Formula & Space group & Case & Method & Remark & Result \\
\hline
Ti2MoPd & Fm-3m & - & PET-OMAD-S (machine-learned potential) & - & B$_0$ 173 GPa \\
RuAgZn$_2$ & P4/mmm & fixed RuCuZn$_2$ cell & DFT-r2SCAN & without LO-TO splitting & highest Γ-point phonon frequency 287 cm-1 \\